Simulation summary

Within PET-OMat-S (machine-learned potential), ZrNbSn2Sb2 (P4mm) (on the lattice of ZrNbGe2Sb2) (remark: without LO-TO splitting) is found to have a top optical phonon of 270 cm-1. Within r2SCAN+rVV10, ThCr2Si2-type SrCo2Si2 (I4/mmm) (-0.5% biaxial strain in the (001) plane) is found to have a density of states within about 0.2 eV of the Fermi level of 0.324 states/eV per atom, an energy relative to the unstrained cell of 0.599 meV/atom and a mean in-plane stress, positive in tension of -1.120 GPa. Within TASK, Ag2GaAlO4 (P-3m1) is found to have a mean electron mass of 0.46 m_e. In3GaSe3S (#160) (at a pressure of 1 GPa) was studied in r2SCAN+D3(BJ) (remark: without LO-TO splitting), where its top optical phonon equals 283 cm-1. MgCd3SeTe3 (#6) was studied in HSEsol, where its calculated band gap equals 1.38 eV. InTiPt6 (#123) was studied in DFT (r2SCAN), where its volume equals 15.6 Å³/atom. Nb4CP2N (#164) was studied in DFT (r2SCAN), where its energy of formation equals -0.95 eV/atom. Within PET-OMat-S+D3(BJ) (machine-learned potential), InGaSSe (#160) (-3% biaxial strain parallel to (0001)) is found to have a volume of 24.0 Å³/atom. NaRa2O6Cl (Fm-3m) was studied in TM, where its mean electron mass equals 0.42 m_e. Within DFT-LDA, Sc4SSeTe4 (Pm) is found to have a volume of 25.9 Å³/atom. Within SevenNet-l3i5 (machine-learned potential), Ga3NAs2 (P3m1) (at 6 GPa) is found to have a volume of 18.0 Å³/atom. Ba3SrTa2O9 (#164) (+2% biaxial strain parallel to (0001)) was studied in DFT (PBEsol), where its energy relative to the unstrained cell equals 6.597 meV/atom and its mean in-plane stress, positive in tension equals 3.394 GPa.